Formula & Symmetry & Theory & Result \\
\hline
Fr2KEuF6 & Fm-3m & r2SCAN & energy separation to the next valence band of the same spin 0.00 eV; absolute energy difference between the majority- and minority-spin VBMs 2.06 eV \\
CaCuPdF6 & P42nm & r2SCAN & energy separation to the next valence band of the same spin 0.58 eV \\
Mn2Zr3Se8 & C2/m & r2SCAN+rVV10 & energy separation to the next valence band of the same spin 0.10 eV \\
TlCo(SO4)2 & C2/m & r2SCAN+U & energy separation to the next valence band of the same spin 0.07 eV \\
AmAt2·2H2O & C2/c & r2SCAN & energy separation to the next valence band of the same spin 0.00 eV; absolute energy difference between the majority- and minority-spin VBMs 1.72 eV \\
KVHSe2O7 & P2_1/m & r2SCAN+U & energy separation to the next valence band of the same spin 1.02 eV \\
MnTaWO6 & P4_2nm & r2SCAN+U & energy separation to the next valence band of the same spin 0.04 eV \\
GdOAt & P4/nmm & r2SCAN+rVV10 & energy separation to the next valence band of the same spin 0.06 eV \\
CeMgInCl6 & P-31c & r2SCAN+U & energy separation to the next valence band of the same spin 0.00 eV; absolute energy difference between the majority- and minority-spin VBMs 0.55 eV \\
Cr(O2)F4 & P-1 & r2SCAN+rVV10 & energy separation to the next valence band of the same spin 0.01 eV \\
Cs3CoF5 & I4/mcm & r2SCAN+U & energy separation to the next valence band of the same spin 0.00 eV; absolute energy difference between the majority- and minority-spin VBMs 1.00 eV \\
CuMgPdO4 & Imma & r2SCAN & energy separation to the next valence band of the same spin 0.00 eV \\